Sc2TiC3 (P-3m1); RPA@r²SCAN; heat of formation -0.5 eV per atom
Sr2CaRuO6 (I4/m), -2.4% biaxial strain in the (001) plane; MACE-MPA-0 (machine-learned potential); V/N 14 Å³ per atom
La2GaAl2Pb (P-6m2); LAK (remark: doubtful: it includes the strain energy of another functional's geometry); heat of formation -0.5 eV per atom
Ru4ZnGa5 (P4/mmm); r2SCAN meta-GGA; D_calc 9.887 g cm⁻³; average nearest-neighbor distance 2.576 Å; unit-cell edge length a 3.098 Å; unit cell dimension c 14.32 Å; avg. NN distance at the Zn site (14 neighbors) 2.786 Å
ilmenite-type ZnTiO3 (R-3), -0.5% uniaxial strain along [0001]; DD-RSH-CAM; calculated bandgap energy 6.0 eV [experiment: unstrained ZnTiO3 (R-3): band gap 3.06 eV]
Cr2Fe5Ni (I4/mmm); r²SCAN+rVV10 (remark: doubtful); heat of formation 0.1 eV per atom
TiPd3 (Pmmn), ε_biax = +1.5% in the (001) plane; DFT (PBEsol); energy difference ΔE with respect to the unstrained lattice 5.973 meV/atom; mean biaxial stress (tension positive) 4.528 GPa
Rh2Ir3Pt3 (C222); DFT-LDA; calculated bandgap energy 0.0 eV